Formula	Space group	Method	Result
BaBiAsO₆	P312	BEEF-vdW	lowest optical phonon frequency at Γ (imaginary shown as negative) 86.41 cm⁻¹
Ga₃NP₂	Pmm2	HISS	calculated VBM–CBM gap 0.64 eV